{"formula": "NiClI", "sg": "R3m", "case": "ultrathin sheet, 1-layer", "xc": "optB88-vdW", "cleavage energy [J m-2]": 0.40}
{"formula": "nickel monosilicide", "sg": "Pmmn", "xc": "DFT-LDA", "density of states N(E) averaged over approximately EF ± 0.2 eV [states/eV per atom]": 0.279, "average vF [10⁵ m/s]": 5.861}